Calculated properties

compound	case	functional	remark	arithmetic mean of the N-Al ICOHP over added N atoms bonded to 3 Al [eV]	ICOBI bond index of the N–Al bonds, averaged over added N with Al coordination number 3
clean Al(111) surface after uptake of 4.8 N atoms/nm²	0.83 nm² surface cell	r2SCAN+rVV10	a rebuilt layer, which a real surface needn't reach; from a provisional projection	-6.56	0.78